When a 2D slab of MoVSeTe3 is calculated with LDA (remark: doubtful), the work function φ is 5.26 eV.
We ran PET-OMat-S (machine-learned potential) on NiCo2FeB2 [Cm] (+1% biaxial strain in the (001) plane) and found that its volume per atom is 8.9 Å³/atom.
We ran MACE-MPA-0 (machine-learned potential) on GaCuAsBr [I212121] (+2.25% shear strain between [100] and [010]) and found that its strain energy Es is 0.811 meV/atom and its shearing stress is 0.467 GPa.
We ran PBEsol on lonsdaleite germanium (-0.75% biaxial strain in the (0001) plane) and found that its strain energy Es is 1.364 meV/atom and its average in-plane stress (σxx + σyy)/2 (tensile > 0) is -1.314 GPa.
We ran PBEsol on ordered Hf0.25Zr0.75N [R-3m] and found that its ΔHf is -1.98 eV/atom.
When GaAlSc4N6 [C2/m] (+0.8% biaxial strain in the (001) plane) is calculated with PBEsol (remark: without LO-TO splitting), the highest optical phonon frequency at Γ is 650 cm-1.
We ran PBE+U on AlFeLa2O6 [R-3] (+1.6% biaxial strain in the (0001) plane) and found that its net spin moment is 0.50 μ_B/atom.
When a 2D slab of ordered InSe0.5S0.5 is calculated with PBEsol (remark: doubtful), the VBM depth below vacuum is 6.30 eV.